Within r²SCAN, rhombohedral MgMnN2 (#166) is found to have an average Bader volume per Mg atom of 4.5 Å³, an average Bader volume per Mn atom of 7.1 Å³ and an average Bader volume per N atom of 12.3 Å³.

Within r2SCAN+rVV10, monoclinic Bi3SbTe2Y6 (#12) is found to have a V/N of 30.2 Å3/atom.

ScPaCl6 (C2/m) was studied in r2SCAN+rVV10, where its V/N equals 27.3 Å3/atom.

Within r²SCAN, orthorhombic BaGe3NaNdO9 (#19) (remark: 4f levels left out) is found to have an energy above the convex hull of 0.0 meV atom⁻¹ and a density of 4.99 g cm⁻³.

Within r²SCAN, tetragonal CoPdSc2 (#123) is found to have an interband contribution to ε2 at 0.5 eV of 18, an interband contribution to ε2 at 0.75 eV of 18, an interband contribution to ε2 at 1 eV of 18, an interband contribution to ε2 at 1.25 eV of 20, an interband contribution to ε2 at 1.5 eV of 16 and an interband contribution to ε2 at 2 eV of 10.

Within r²SCAN, orthorhombic Pd2SnSr (#62) is found to have an interband contribution to ε2 at 0.5 eV of 57, an interband contribution to ε2 at 0.75 eV of 27, an interband contribution to ε2 at 1 eV of 19, an interband contribution to ε2 at 1.25 eV of 16, an interband contribution to ε2 at 1.5 eV of 14 and an interband contribution to ε2 at 2 eV of 18.

orthorhombic Ge3La3Si (#44) was studied in r²SCAN, where its interband contribution to ε2 at 0.5 eV equals 43, its interband contribution to ε2 at 0.75 eV equals 29, its interband contribution to ε2 at 1 eV equals 29, its interband contribution to ε2 at 1.25 eV equals 27, its interband contribution to ε2 at 1.5 eV equals 20 and its interband contribution to ε2 at 2 eV equals 14.

Within r2SCAN + SOC, monoclinic NaBC6H3F5 (#4) is found to have a r²SCAN bandgap including SOC of 4.06 eV.

Within r²SCAN, rhombohedral CdGaPS (#160) is found to have an electron occupation of the 4d subshell per cadmium atom of 10, an occupied Cd 4d band centre relative to the VBM of -8.07 eV, an electron occupation of the 4s subshell per gallium atom of 1.0, an occupied Ga 4s band centre relative to the VBM of -6.99 eV, an electron occupation of the 4p subshell per gallium atom of 1.8 and an electron occupation of the 3p subshell per phosphorus atom of 3.9.

trigonal Cr5S2Se6 (#164) was studied in HSE, where its theoretical bandgap energy equals 0.00 eV.

monoclinic Ge4Pt2Sr3 (#12) was studied in r²SCAN, where its electron occupation of the 5d subshell per platinum atom equals 9.2, its normalized first moment of the occupied Pt 5d projected density of states about EF equals -3.39 eV, its electron occupation of the 4s subshell per germanium atom equals 1.5, its normalized first moment of the occupied Ge 4s projected density of states about EF equals -8.66 eV, its electron occupation of the 4p subshell per germanium atom equals 3.2 and its normalized first moment of the occupied Ge 4p projected density of states about EF equals -2.76 eV.

Within r2SCAN+rVV10, trigonal As2Br9Fr3 (#164) is found to have an average Fr Bader charge of 0.86 e, an average As Bader charge of 1.05 e and an average Br Bader charge of -0.52 e.

Y2Cu2O5 (Pna21) was studied in r²SCAN, where its maximum local spin magnetic moment μ_spin within a sphere equals 0.64 Bohr magnetons, its splitting between spin-up and spin-down bands averaged over the top 1 eV of filled states equals 0.003 eV, its mean spin-splitting energy over the first 1 eV of the unoccupied bands equals 0.00 eV and its altermagnetic stabilisation energy, min E_other − min EAM equals 0.4 meV per magnetic atom.

Within r²SCAN, tetragonal Au3Ga4InLa2 (#115) is found to have a ρλ figure of merit along the worst transport axis of 31.9 ×10⁻¹⁶ Ω m².

Within r2SCAN+rVV10, monoclinic ordered Sn0.5Ge0.5S2 (#12) is found to have a principal component of the electric field gradient at the tin site of 0.97 ×10²¹ V/m², an EFG asymmetry parameter η at the Sn site of 0.84, a principal component of the electric field gradient at the germanium site of -1.19 ×10²¹ V/m², an EFG asymmetry parameter η at the Ge site of 0.27, a Ge quadrupolar coupling constant CQ (absolute value) of 5.62 MHz and a position of the highest-frequency peak in the germanium NQR spectrum of 0.932 MHz.

Within r²SCAN, monoclinic Cm2O2(SO4) (#15) is found to have a total magnetization of 0.00 μB per formula unit.